First-principles data

1. gaseous Ta(OEt)5, name: pentaethoxotantalum: G0W0@ωB97X-D3(BJ)//ωB97X-D3(BJ) (remark: not checked against measurements) ionisation energy of occupied level 19, counted from the highest, degenerate levels grouped 19.8 eV, ionisation energy of occupied level 20, counted from the highest, degenerate levels grouped 20.1 eV, ionisation energy of occupied level 21, counted from the highest, degenerate levels grouped 23.7 eV, ionisation energy of occupied level 22, counted from the highest, degenerate levels grouped 29.8 eV, ionisation energy of occupied level 23, counted from the highest, degenerate levels grouped 30.3 eV
2. a-Al₂O₃ with OH coverage of 7.2 nm⁻², C atom (in C16H41HfN4; bonded to 2 H, N and C; C-N 1.46 Å, C-C 1.53 Å; one of 7 alike) of reacted Hf(NEt2)4 (turned into C16H41HfN4 (with H from the slab, on O)), adsorption density 0.45 nm⁻²: r2SCAN+rVV10 (remark: one small patch, and a learned potential made the glass; the surface is metastable, as it has a lower form; other products may be lower) shortest C–H bond 1.10 angstrom, C-H bond length (max) 1.11 angstrom, z − z(top heavy atom of the adsorbate-free surface) 2.2 angstrom